{"compound": "BGaN2", "space_group": "C2/m", "method": "LDA", "remark": "doubtful: it includes the strain energy of another functional's geometry", "formation energy [eV per atom]": -0.71}
{"compound": "Al4Ni3Ru2Ta", "space_group": "P4mm", "method": "r2SCAN", "mean atomic volume [Å³ per atom]": 13.0}
{"compound": "Fe2Ni2Re3", "space_group": "Imm2", "system": "under 15 GPa", "method": "HSE06", "net spin moment [μB/atom]": 0.79}
{"compound": "Ag4AuBi2CuTe8", "space_group": "I-4m2", "system": "fixed Ag4CuAuV2Te8 cell", "method": "PBEsol", "density of states N(E) averaged over approximately EF ± 0.4 eV [states/eV per atom]": 0.611}
{"compound": "Al2CoGd", "space_group": "Cmmm", "method": "MACE-MPA-0 (machine-learned potential)", "K0 [GPa]": 87}
{"compound": "Pb2ScO3F", "space_group": "P4/nmm", "method": "DD-r2SCANH", "computed band gap Eg [eV]": 3.54}
{"compound": "CrCsTe2", "space_group": "R3m", "system": "under 1 GPa", "method": "PBEsol", "largest single-site spin moment (m_max) [μ_B]": 3.053, "magnetocrystalline anisotropy energy E_MCA (positive favors an easy axis) [meV per atom]": 0.071, "volumetric magnetocrystalline anisotropy Kmc (positive for easy axis, negative for easy plane) [MJ/m³]": 0.373, "orbital magnetic moment of the most magnetic element [μ_B]": 0.038}
{"compound": "InO3Sn", "space_group": "P-31m", "system": "-1.6% isotropic strain within the (0001) plane", "method": "r2SCAN", "mean atomic volume [Å³ per atom]": 16.9}